Simulation summary

1. chalcopyrite AgGaS2 [I-42d], (110) surface, 4.1 Å film: DFT (r2SCAN) electron affinity 3.62 eV
2. tetragonal disodium acetylide [I4_1/acd], (110) facet, 7.1 Å thick: AM05 electron affinity 1.13 eV
3. LiMnAsO4 [I-4], (100) surface, 12.4 Å film: DFT (PBE) electron affinity 4.58 eV
4. rh-indium sesquioxide, (0001) facet, 9.8 Å thick: DFT (PBE) electron affinity 5.02 eV; vs experimental value: In2O3 (Ia-3): electron affinity = 4.5 eV
5. hexagonal TiSiC2 [P6_3mc], (11-20) facet, 6.4 Å thick: DFT (PBEsol) electron affinity 3.66 eV
6. orthorhombic In5NP3As [Imm2], (010) facet, 8.2 Å thick: DFT-LDA electron affinity 4.82 eV
7. Cu2ReBr6 [R-3], sheet, 2 layers: rev-vdW-DF2 electron affinity 5.44 eV
8. CdCl2-type CoCl2 [R-3m], sheet, 1 layer: rVV10 electron affinity 6.06 eV
9. tetragonal MgPbO2 [P4/nmm], (100) facet, 9.6 Å thick: DFT (r2SCAN) electron affinity 3.34 eV
10. WSSe, neutral Se vacancy in a sheet, in-plane strain εxx = εyy = -1%, 36 atoms per cell: HSE06@PBE (remark: doubtful) electron affinity 3.51 eV
11. orthorhombic PbGeSSe [Pmn2_1], (100) facet, 6.1 Å thick: DFT (PBEsol) electron affinity 4.05 eV
12. rhombohedral Sn2SbCl [R-3m], (11-20) facet, 9.0 Å thick: DFT (PBE) electron affinity 4.03 eV
13. layered lithium niobite, (11-20) facet, 5.7 Å thick: DFT (PBE) electron affinity 2.78 eV
14. monoclinic W2S3Se [Cm], ultrathin sheet, 2-layer: PBE+D3(BJ) (remark: doubtful) electron affinity 3.73 eV
15. rhombohedral antimony(III) sulfide [R-3m], ultrathin sheet, 1L: PBE+D3 electron affinity 5.36 eV
16. hexagonal LiCuS [P6_3/mmc], (11-20) facet, 9.7 Å thick: revPBE+D3(BJ) electron affinity 3.13 eV